Calculated properties

Rb2VBrCl6 (C2, no. 5) / r2SCAN+rVV10 / m_e* 16.00 m₀
Mg30CoCrO32 (magnesium cobalt chromium oxide) (P4/mmm, no. 123) / r2SCAN+U / m_e* 45.00 m₀
KCuTe (potassium copper telluride) (P63/mmc, no. 194) / r2SCAN+rVV10 / m_e* 0.16 m₀
Ac2NI2Cl (Ibam, no. 72) / r2SCAN+rVV10 / m_e* 0.50 m₀